At the r2SCAN level, Mg8Ga11Sn8As27 (#82) shows a magnetic moment of 0.00 μ_B/atom.
According to PBEsol, HfSiO4 (I41/amd) has a magnetic moment of 0.00 μ_B/atom.
At the r2SCAN level, SrO2 (Pna21) shows a magnetic moment of 0.00 μ_B/atom.
At the r2SCAN level, SrAgAlGe2 (#119) shows a magnetic moment of 0.00 μ_B/atom.
According to r2SCAN, YZr3ON3 (#221) has a magnetic moment of 0.00 μ_B/atom.
According to r²SCAN+rVV10, KAc3Te4 (#194) has a magnetic moment of 0.00 μ_B/atom.
At the r2SCAN level, Th4TiN5 (Pmmn) shows a magnetic moment of 0.00 μ_B/atom.
At the r2SCAN level, CrTi3N4 (Pm-3m) shows a magnetic moment of 0.29 μ_B/atom.
According to HSE06, Cu2SiO3 (#111) has a magnetic moment of 0.00 μ_B/atom.
At the r²SCAN+rVV10 level, La12GaSi5 (#71) shows a magnetic moment of 0.00 μ_B/atom.
According to r2SCAN, BiVO4 (I41/acd) has a magnetic moment of 0.00 μ_B/atom.
At the r2SCAN level, Ti6O7N3 (#8) shows a magnetic moment of 0.00 μ_B/atom.